Computed values

Mg₂Cd₃Te₅(100) slab (C2), 20.4 Å thick film
functional: PET-OMAD-S (machine-learned potential)
surface energy: 0.52 J/m²

Mg₆Si₂N(111) slab (Fm3̄m), 4.9 Å thick film
functional: GGA-PBEsol
surface energy: 0.84 J/m²

MgZrPd2 (Fm-3m), (110) surface, 11.4 Å film
functional: EAM (force field)
surface energy: 1.36 J/m²

Sr₂AlGeP(010) slab (P2₁/m), 12.7 Å thick film
functional: HSE
surface energy: 0.86 J/m²

Y8InSe4 (I4/m), (101) surface, 3.8 Å film
functional: r²SCAN
surface energy: 0.98 J/m²

ZrMnPt2 (I4/mmm), (100) surface, 6.0 Å film
functional: r²SCAN
surface energy: 1.79 J/m²

MgNiSi (P4/nmm), (100) surface, 3.8 Å film
functional: GGA-PBEsol
surface energy: 1.40 J/m²

IrIn₃(100) slab (Pnma), 3.7 Å thick film
functional: HSE
remark: doubtful: it includes the strain energy of another functional's geometry
surface energy: 0.76 J/m²

Y₂Pd₆B(0001) slab (R3̄m), 4.6 Å thick film
functional: HSE
remark: doubtful: it includes the strain energy of another functional's geometry
surface energy: 1.24 J/m²

LaNiO₃(010) slab (C2/c), 8.2 Å thick film
functional: HSE
remark: doubtful: it includes the strain energy of another functional's geometry
surface energy: 0.97 J/m²

Pd₂Au₃In₂(001) slab (C2/m), 13.2 Å thick film
functional: GGA-PBEsol
surface energy: 1.08 J/m²

Be₂Zn₃SSe₄(010) slab (Cm), 7.6 Å thick film
functional: WC
remark: doubtful: it includes the strain energy of another functional's geometry
surface energy: 0.54 J/m²

Ni2In3 (P-3m1), (11-20) surface, 6.5 Å film
functional: r²SCAN
surface energy: 1.08 J/m²

Sr₂SnS₃(001) slab (C2/c), 15.9 Å thick film
functional: r2SCAN+rVV10
surface energy: 0.57 J/m²

Ta8Nb5 (P-1), (100) surface, 5.2 Å film
functional: HSE
remark: doubtful: it includes the strain energy of another functional's geometry
surface energy: 2.70 J/m²

MgTiN₂(112̄0) slab (R3̄m), 13.5 Å thick film
functional: MACE-MPA-0 (machine-learned potential)
surface energy: 2.30 J/m²

MnP-type PtSi(110) slab, 4.5 Å thick film
functional: HSE
remark: doubtful: it includes the strain energy of another functional's geometry
surface energy: 1.59 J/m²

CaZn₂AlSi(100) slab (I4̄m2), 4.0 Å thick film
functional: r²SCAN
surface energy: 0.98 J/m²

RuRhPtAl₃(010) slab (Amm2), 8.3 Å thick film
functional: HSEsol
remark: doubtful: it includes the strain energy of another functional's geometry
surface energy: 2.43 J/m²

Mg2CdZnSe4 (Cm), (010) surface, 8.3 Å film
functional: r²SCAN
surface energy: 0.40 J/m²

KLiMgO₂(100) slab (C2/m), 9.3 Å thick film
functional: GGA-PBEsol
surface energy: 0.76 J/m²

MnPt₂Zn₈(010) slab (Immm), 7.0 Å thick film
functional: optB88-vdW
remark: not the ground state; doubtful: it includes the strain energy of another functional's geometry
surface energy: 1.33 J/m²

Ag₄Cu(100) slab (P4/nmm), 5.7 Å thick film
functional: MEAM (force field)
remark: doubtful: the cells may differ in a second way, such as a distortion that only some of them made, so their differences needn't come from the stated change
surface energy: 0.98 J/m²

TiBiSe₂(112̄0) slab (P6̄m2), 3.5 Å thick film
functional: r²SCAN
surface energy: 0.60 J/m²

Sr (Im-3m), (111) surface, 10.8 Å film
functional: WC
surface energy: 0.71 J/m²

Y₅RuAg₄(101) slab (P4/mmm), 10.3 Å thick film
functional: HSE
remark: doubtful: it includes the strain energy of another functional's geometry
surface energy: 1.23 J/m²

Ba3In2O4S2 (I4/mmm), (101) surface, 4.2 Å film
functional: GGA-PBEsol
surface energy: 0.74 J/m²

Ca2PtP (Amm2), (010) surface, 6.4 Å film
functional: HSE
remark: doubtful: it includes the strain energy of another functional's geometry
surface energy: 0.90 J/m²

ThOsSi₃(100) slab (I4mm), 12.6 Å thick film
functional: SevenNet-l3i5 (machine-learned potential)
surface energy: 1.23 J/m²

Ti₃In₃Al₂(101̄0) slab (P6̄2m), 6.4 Å thick film
functional: r²SCAN
surface energy: 1.43 J/m²

Pd₃Sn(100) slab (I4/mmm), 4.1 Å thick film
functional: HSE
remark: doubtful: it includes the strain energy of another functional's geometry
surface energy: 1.32 J/m²

KFeAgF₆(100) slab (C2), 5.9 Å thick film
functional: GGA-PBEsol
surface energy: 0.29 J/m²